DFT results

Calculations on Ag3Rh3Ir6Al4 intermetallic (space group Cm) (P = 6 GPa) with HSE06 hybrid DFT yield a density of states within about 0.4 eV of the Fermi energy of 0.566 states/eV per atom.
With r²SCAN+D3(BJ), we obtain for ordered MoReS3.5Se0.5 (space group P3m1) (P = 1 GPa) a density of states within about 0.4 eV of the Fermi energy of 0.479 states/eV per atom.
Calculations on Ga2Al4N3As3 (space group Cm) (+2% [010] uniaxial strain) with DFT (PBEsol) yield a density of states within about 0.4 eV of the Fermi energy of 0.112 states/eV per atom, an E_strain of 2.603 meV atom⁻¹ and a uniaxial stress (tension positive) of 2.446 GPa.
With GAM, we obtain for NiPdIn2 (space group Pmm2) a density of states within about 0.4 eV of the Fermi energy of 0.441 states/eV per atom.